First-principles data

Formula	Symmetry	System	Theory	Remark	Result
dissociation of adsorbed MoO2I2 into adsorbed MoOI2 and O on Mo(110)	-	-	harmonic transition-state theory on r²SCAN+rVV10//rev-vdW-DF2	the same calculation in rev-vdW-DF2 missed its lab check on barriers; it probably has a faster way to split	log10 of the forward rate constant in s⁻¹ (200 °C) 8.2; log10 of the forward rate constant in s⁻¹ (300 °C) 9.0; log10 of the forward rate constant in s⁻¹ (400 °C) 9.6; log10 of the backward rate constant in s⁻¹ (300 °C, per site at unit coverages) 6.6; log10 of the reaction probability per collision from the gas (300 °C) 0.0
GaAs (gallium arsenide)	F-43m	periodically ordered alloy containing 1 Al_Ga per 4 Ga lattice sites, neutral Ga3AlAs4 cell of symmetry P-43m, in tension along [111], other stresses relaxed	r2SCAN meta-GGA	-	distance between the Ga-As neighbours that the load stretches most (at 0% tensile strain) 2.457 Å; distance between the Ga-As neighbours that the load stretches most (at 1% tensile strain) 2.471 Å; distance between the Ga-As neighbours that the load stretches most (at 2.5% tensile strain) 2.494 Å; distance between the Ga-As neighbours that the load stretches most (at 5% tensile strain) 2.540 Å; distance between the Ga-As neighbours that the load stretches most (at 7.5% tensile strain) 2.594 Å; distance between the Ga-As neighbours that the load stretches most (at 10% tensile strain) 2.659 Å
InGaZnO4	P2/m	N on O's site, with its cations ordered, on the O site with 2 Ga + 2 Zn neighbours at a mean 2.03 Å, net spin 2 μB at charge +1 and 1 μB at charge 0, in a metastable form at charge +1	HISS	one charge is never the lowest (negative U); this method missed its lab check	transition level above valence band (+1/0) 0.76 eV; transition level below conduction band (+1/0) 3.29 eV
the reaction SiBr2Cl* → SiBrCl* + Br* on Si-terminated TaSi2(10-12)	-	-	optB88-vdW//rev-vdW-DF2	the same calculation in rev-vdW-DF2 missed its lab check	activation barrier from the adsorbed reactant 0.17 eV
polar orthorhombic (space group No. 29) Hf0.5Zr0.5O2 with Ca on 3.12% of cation sites, compensating V_O on 1.56% and uncompensated V_O on 3.12% of O sites	-	stress-free, one quasi-random Zr16Hf15CaO61 cell, single domain, axis 1 the long one and 3 along the polarization as counted from fluorite	r²SCAN+rVV10	not checked against measurements	elastic constant C11 377 GPa; elastic constant C22 386 GPa; elastic constant C33 380 GPa; elastic constant C23 129 GPa; elastic constant C13 118 GPa; elastic constant C12 148 GPa
C (carbon)	P63/mmc	graphitic structure, in tension along [0001], other stresses relaxed	r²SCAN+rVV10	-	transverse strain (perpendicular to the load and to [2-1-10], at 1% tensile strain) 0.0 %; transverse strain (perpendicular to the load and to [2-1-10], at 2.5% tensile strain) 0.0 %; transverse strain (perpendicular to the load and to [2-1-10], at 5% tensile strain) 0.0 %; transverse strain (perpendicular to the load and to [2-1-10], at 7.5% tensile strain) 0.0 %; transverse strain (perpendicular to the load and to [2-1-10], at 10% tensile strain) 0.0 %; transverse strain (perpendicular to the load and to [2-1-10], at 12.5% tensile strain) 0.0 %
isolated neutral Pd–Sb diatomic system	-	lowest electronic state found, spin-unrestricted	scalar-relativistic ωB97M-V	unlike r2SCAN's	net number of unpaired spins (0.5 Å apart) 3; net number of unpaired spins (1.2 Å apart) 1
m-hafnium oxide	-	F_{i}, net spin 1 μB at charge 0 and 0 μB at charge -1, in a metastable form at charge 0	r2SCAN meta-GGA	such barriers missed their lab check, and real ones can be far lower	classical capture barrier from the configuration-coordinate curves (electron capture at charge 0) 0.91 eV
the gas-phase ion-pair formation e⁻ + SiOBr2 → SiBr2⁺ + O⁻ + e⁻	-	-	B2GP-PLYP-D3(BJ)//ωB97X-D3(BJ)	not checked against measurements	thermochemical threshold energy at 0 K 13.23 eV
a-SiOC with 9% C and no H, with a single Li interstitial	-	charge +1, Fermi level at mid-gap, mean over cells' lowest sites	PBEsol on r²SCAN geometries	not checked against measurements; the glass is a bond-switching model	solution energy (against bulk Li) -1.74 eV; solution energy (against a free Li atom) -3.42 eV
a-SiO2 (4.1 OH/nm²)	-	bis(ethylbenzene)molybdenum adsorbed on a full inhibitor layer of (dimethylamino)trimethylsilane (bound by SiMe3(NMe2) + H* → SiC3H9* + C2H7N; 2.8 per nm²), less one molecule per cell,, 1.45 nm² cell	transition-state theory on rev-vdW-DF2//r²SCAN+rVV10	not checked against measurements; one patch of a glass that a learned potential made; the slab has a lower form; with estimated vibrations	Arrhenius activation energy of molecular desorption (250 °C) 0.66 eV; log10 of the rate constant of molecular desorption in s⁻¹ (150 °C) 10.5; log10 of the rate constant of molecular desorption in s⁻¹ (250 °C) 12.1; log10 of the rate constant of molecular desorption in s⁻¹ (350 °C) 13.1
gaseous SiEt	-	name: ethylsilicon	PBE0-D3(BJ)//ωB97X-D3(BJ)	this method's mean absolute error is over its lab check's limit	adiabatic electron affinity 0.96 eV
an extra Na atom in hydrogenated amorphous silicon carbide (SiC:H) with 42% H	-	Fermi level at mid-gap	r2SCAN meta-GGA	not checked against measurements; the glass is a bond-switching model	most stable charge state 1 e
gas-phase reaction Te(NMe2)2 + NH3 → Te(NH2)(NMe2) + HNMe2	-	-	transition-state theory on ωB97M-V//PBE0-D3(BJ)	not checked against measurements; the barrier from the reactants' complex may be much higher	log10 of the rate per molecule in s⁻¹ under 100 Pa of the co-reactant (200 °C) -6.8; log10 of the rate per molecule in s⁻¹ under 100 Pa of the co-reactant (300 °C) -5.1; log10 of the rate per molecule in s⁻¹ under 100 Pa of the co-reactant (400 °C) -4.0
dissociation of adsorbed AlF2I into AlFI* and F* on Al-terminated Al3Ta(110)	-	-	rev-vdW-DF2	this method puts whole depositions too far uphill	reaction energy (each species adsorbed separately) 0.77 eV
bare (111) face of copper	-	reaction Ru(dmbd)(CO)3 → Ru(dmbd)(CO)2* + CO* (Ru(dmbd)(CO)3 = tricarbonyl(2,3-dimethylbutadiene)ruthenium) at a full inhibitor layer of butanethiol (bound by BuSH → C4H9S* + ½ H2; 6.1 per nm²), less one molecule per cell,, 1.48 nm² cell	r²SCAN+rVV10	not checked against measurements; the inhibitors move aside, over an unknown barrier	reaction energy (from the separated reactants to the adsorbed products) 0.80 eV